Calculated properties

Q: What does MACE-MPA-0 (machine-learned potential) give for the neutral Fe self-interstitial in KFe₂S₃ (space group Cmcm, no. 63) (vs. pure elements, 24 atoms/cell)?
A: The defect formation enthalpy ΔHf is 0.8 eV.